{"compound": "triclinic C27H27NO4", "space_group": "P1", "method": "r2SCAN+rVV10", "number of electrons in occupied 2p states per N atom": 3.6, "DOS-weighted average of E − E_VBM over occupied N 2p states [eV]": -5.24}
{"compound": "monoclinic CaZr(AsO4)2", "space_group": "C2/m", "method": "DFT-r2SCAN", "number of electrons in occupied 4d states per Zr atom": 1.7, "DOS-weighted average of E − E_VBM over occupied Zr 4d states [eV]": -3.83, "number of electrons in occupied 4s states per As atom": 0.5, "DOS-weighted average of E − E_VBM over occupied As 4s states [eV]": -8.47, "number of electrons in occupied 4p states per As atom": 1.2, "DOS-weighted average of E − E_VBM over occupied As 4p states [eV]": -4.81}
{"compound": "LiWBr6", "space_group": "C2/m", "method": "r2SCAN+U+rVV10", "number of electrons in occupied 5d states per W atom": 4.3, "number of electrons in occupied 4p states per Br atom": 5.3, "DOS-weighted average of E − E_VBM over occupied Br 4p states [eV]": -1.83}
{"compound": "monoclinic Sr3Ir2Ge4", "space_group": "C2/m", "method": "DFT-r2SCAN", "number of electrons in occupied 5d states per Ir atom": 8.2, "DOS-weighted average of E − E_F over occupied Ir 5d states [eV]": -2.91, "number of electrons in occupied 4s states per Ge atom": 1.6, "DOS-weighted average of E − E_F over occupied Ge 4s states [eV]": -8.68, "number of electrons in occupied 4p states per Ge atom": 3.2, "DOS-weighted average of E − E_F over occupied Ge 4p states [eV]": -2.84}
{"compound": "triclinic KRhAs2O7", "space_group": "P-1", "method": "DFT-r2SCAN", "number of electrons in occupied 4p states per As atom": 1.2, "DOS-weighted average of E − E_VBM over occupied As 4p states [eV]": -6.30, "number of electrons in occupied 2p states per O atom": 4.9, "DOS-weighted average of E − E_VBM over occupied O 2p states [eV]": -4.09}
{"compound": "monoclinic ordered Rb0.2K0.8H", "space_group": "C2/m", "method": "DFT-r2SCAN", "number of electrons in occupied 4p states per Rb atom": 6.0, "DOS-weighted average of E − E_VBM over occupied Rb 4p states [eV]": -10.32, "number of electrons in occupied 3p states per K atom": 6.0, "DOS-weighted average of E − E_VBM over occupied K 3p states [eV]": -12.97, "number of electrons in occupied 1s states per H atom": 1.6, "DOS-weighted average of E − E_VBM over occupied H 1s states [eV]": -0.36}
{"compound": "orthorhombic EuAg2SiS4", "space_group": "I222", "method": "DFT-r2SCAN", "number of electrons in occupied 4d states per Ag atom": 9.8, "DOS-weighted average of E − E_VBM over occupied Ag 4d states [eV]": -4.72, "number of electrons in occupied 5d states per Eu atom": 1.2, "number of electrons in occupied 4f states per Eu atom": 7.0, "DOS-weighted average of E − E_VBM over occupied Eu 4f states [eV]": -0.06, "number of electrons in occupied 3p states per Si atom": 2.2}
{"compound": "trigonal Cs3BiU2S9", "space_group": "P-3m1", "method": "r2SCAN+rVV10", "number of electrons in occupied 5p states per Cs atom": 6.0, "DOS-weighted average of E − E_VBM over occupied Cs 5p states [eV]": -7.31, "number of electrons in occupied 6s states per Bi atom": 1.9, "DOS-weighted average of E − E_VBM over occupied Bi 6s states [eV]": -10.35, "number of electrons in occupied 6p states per Bi atom": 2.1, "number of electrons in occupied 6d states per U atom": 3.0}
{"compound": "monoclinic Ti4Ta2C3As3", "space_group": "C2/c", "method": "DFT-r2SCAN", "number of electrons in occupied 3d states per Ti atom": 2.9, "DOS-weighted average of E − E_F over occupied Ti 3d states [eV]": -2.64, "number of electrons in occupied 5d states per Ta atom": 3.9, "number of electrons in occupied 2p states per C atom": 3.4, "DOS-weighted average of E − E_F over occupied C 2p states [eV]": -3.82, "number of electrons in occupied 4s states per As atom": 1.6}
{"compound": "orthorhombic Zr3Zn3Ga", "space_group": "Imm2", "method": "DFT-r2SCAN", "number of electrons in occupied 4p states per Ga atom": 2.9, "DOS-weighted average of E − E_F over occupied Ga 4p states [eV]": -2.74}
{"compound": "TlHg3F7", "space_group": "C2/m", "method": "DFT-r2SCAN", "number of electrons in occupied 6s states per Tl atom": 1.9, "DOS-weighted average of E − E_VBM over occupied Tl 6s states [eV]": -1.91, "number of electrons in occupied 6p states per Tl atom": 0.4, "DOS-weighted average of E − E_VBM over occupied Tl 6p states [eV]": -2.99, "number of electrons in occupied 5d states per Hg atom": 9.9, "DOS-weighted average of E − E_VBM over occupied Hg 5d states [eV]": -4.24}
{"compound": "orthorhombic ZrFeGe2", "space_group": "Pbam", "method": "DFT-r2SCAN", "number of electrons in occupied 4p states per Ge atom": 2.9, "DOS-weighted average of E − E_F over occupied Ge 4p states [eV]": -3.61}